Computed values

1. PdP2S6 (C2): rVV10 (remark: without LO-TO splitting) highest phonon wavenumber at q = 0 (without LO–TO splitting) 548 cm⁻¹